Calculated properties

CdAt3 [C2], V_At⁰ (site 1 of 4), 32-atom cell | PBEsol | calculated widest DOS gap near the Fermi level EF: 0.716 eV | calculated occupied-unoccupied gap: 0.252 eV
Ti3Nb3C2As2 [Cm] | mBEEF | density of states within about 0.4 eV of the Fermi energy: 0.468 states/eV per atom
Cu4Zn2TiGeS8 [Pm] | HSE06 | mean Ti–neighbor distance (4 nearest neighbors): 2.273 Å | mean Ge–neighbor distance (4 nearest neighbors): 2.237 Å
MgCu2O3 [Pmmn] | LDA+U | density of states within about 0.4 eV of the Fermi energy: 0.327 states/eV per atom
CaMgTi2O6 [Pmn21] | PBEsol (remark: doubtful) | CBM effective mass: 1.14 m0
WCo2Ni, (100) film, about 9 Å thick ({110} on the underlying tetragonal axes), with Pt for the outermost Co | LDA | work function: 5.3 eV
Mg15Sb [P-6m2], neutral Mg vacancy (site 2 of 5), 48-atom cell, Sb-rich | mBEEF | formation energy E_f: 0.9 eV
Ba5AuAg4 [P4/mmm] | HISS | density of states within about 0.2 eV of the Fermi energy: 0.762 states/eV per atom
SrSnS3 [R-3], (11-20) surface, 10.2 Å film | HSE06 | surface energy per unit area: 0.3 J m⁻²
FeNi6 [I4/mmm] | PBEsol | elastic constant C13: 178.8 GPa | elastic constant C33: 322.9 GPa | elastic constant C44: 147.5 GPa | largest local magnetic moment (spin contribution): 2.553 μB | Poisson's ratio (Voigt–Reuss–Hill average): 0.293 | polycrystalline P-wave velocity: 6.282 km/s
Ca3MgO4 [Pmmm], Li_Mg, 1 in 4 | TASK (remark: doubtful: the moment doesn't fit the electron count, so bands are partly filled on this k-mesh) | net spin magnetisation per cell: 0.797 μB | largest local magnetic moment (spin contribution): 0.066 μB
Ta3Ag [Pm-3n] | HSE06 (remark: doubtful: it includes the strain energy of another functional's geometry) | E_form: 0.3 eV/atom
Y4AgSeS2 [P2/m], Te_S (site 2 of 2), 1 in 8 | r2SCAN | a-axis lattice constant: 7.041 Å | lattice parameter b: 3.995 Å | cell parameter along the c axis: 7.099 Å | average distance from the dopant site to its 6 nearest neighbors: 3.010 Å | atomic volume change ΔΩ/Ω0: 2.596 %
Sr2CuO2Br [R-3m], I_Br, 1 in 4 | PET-OMat-S (machine-learned potential) | energy of substitution: 0.8 eV
Ti5N [C2/c] | PBEsol | E_form: -0.7 eV/atom
ordered ZnS0.5Te0.5 [Cm], V_Zn⁰ (site 5 of 6), 36-atom cell | LDA | net spin magnetisation per cell: 0.000 μB | largest local magnetic moment (spin contribution): 0.000 μB